Calculated properties

| crystal | space group | functional | surface energy of the most stable facet and termination [J/m²] |
|---|---|---|---|
| ScAg2Al | Fm-3m | r²SCAN | 1.30 |